DFT results

formula; symmetry; case; theory; result
Hf2PdAg3; P4mm, No. 99; Cu_Pd, 1 of 4 replaced; PET-OMat-S (machine-learned potential); substitution energy E_sub 1.4 eV
V2MoCr; P4/mmm, No. 123; (110) slab, film thickness 8.4 Å; r2SCAN+rVV10; work function 4.8 eV